{"compound": "EuB₆", "space_group": "Pm3̄m, cubic", "method": "the free ion's multiplets", "free-ion μ_eff of the f ion at 300 K [μ_B]": 7.9}
{"compound": "GdHfH₄", "space_group": "P4/mmm, tetragonal", "method": "the free ion's multiplets", "free-ion μ_eff of the f ion at 300 K [μ_B]": 7.9}
{"compound": "Yb₂Ge", "space_group": "Fm3̄m, cubic", "method": "the free ion's multiplets", "free-ion μ_eff of the f ion at 300 K [μ_B]": 0.00}
{"compound": "YbGa3", "space_group": "Pm-3m", "method": "the free ion's multiplets", "free-ion μ_eff of the f ion at 300 K [μ_B]": 4.5}